dehydrated a-SiO$_{2}$ surface carrying free OH groups (1.4 per nm²) alongside strained, exposed Si atoms, surface O atom (bonded to Cl of the adsorbate; 1.3 Å above the adsorbate-free surface's top heavy atom) beside reacted ClF3 (split into ClFO (with O from the slab, with no bond to the surface) and 2 × F (on Si)), surface coverage 0.69 nm⁻² by r2SCAN on r2SCAN+rVV10 geometries (remark: one small patch, and a learned potential made the glass; the surface is metastable, as it has a lower form; other products may be lower) => Q$_{Bader}$ of O (ground state) -0.78 e